Calculated properties

Q: What does PBEsol+SOC give for hexagonal TiAg3 (P63/mmc) (remark: doubtful: it includes the strain energy of another functional's geometry)?
A: The energy of mixing from Ti and Ag in the P63/mmc structure is 99.86 meV/atom.